First-principles data

Formula	Symmetry	System	Method	Remark	Result
W₄Cr	I4/m	-	PBEsol	-	elastic stiffness coefficient c33 530.5 GPa; elastic stiffness coefficient c44 132.3 GPa; Hill-averaged Poisson ratio 0.301; polycrystalline P-wave velocity 5.336 km/s; polycrystalline transverse sound velocity 2.845 km/s; Debye temperature from elastic constants 384.8 K
ScHfSbO6	P312	-	DD-r2SCANH+SOC	-	calculated band gap 5.92 eV
LiNbO3-type ZnSnO3	R3c	-	r2SCAN+D3(BJ)	without LO-TO splitting	maximum zone-center phonon frequency (no LO-TO splitting) 709 cm-1
YZrIr₂Al	I4̄m2	-	PBEsol	-	DOS near EF (about ±0.2 eV) 0.736 states/eV per atom
CuZn3Te4	P-43m	-2% biaxial strain in the (110) plane	r²SCAN	-	calculated density 5.934 g/cm3; mean nearest-neighbour (NN) spacing 2.568 Å; shortest bond length from Te to its first coordination sphere 2.538 Å; longest Te bond length in the first coordination shell 2.623 Å; strain perpendicular to the (110) plane 1.850 %
CaAuB	P6̄m2	-	r²SCAN	doubtful	average vF 5.875 10⁵ m/s; ρλ along the c-axis 19.26 10⁻¹⁶ Ω m²
ScZrIr₂	Fm3̄m	-	r²SCAN	-	E_f -1.00 eV atom⁻¹
Ag₃TiAl₄	P4/mmm	-	r²SCAN	-	calculated density 6.123 g/cm3; mean nearest-neighbour (NN) spacing 2.821 Å; lattice parameter a 2.879 Å; lattice parameter c 15.68 Å; average Ti-site bond length (8 nearest neighbors) 2.803 Å